- Cu4CaSi3 [P4/mmm, No. 123], neutral Ca vacancy defect (VCa), calculated in a cell of 32 atoms: EV93 electronic density of states near the Fermi level (within about 0.4 eV) 0.401 states/eV per atom
- B11 TiAu [P4/nmm], Bi substituting for Au, 1 in 16: EV93 (remark: doubtful: the average over energy may be far from the value at the Fermi level itself, and can even change the other way) electronic density of states near the Fermi level (within about 0.4 eV) 0.592 states/eV per atom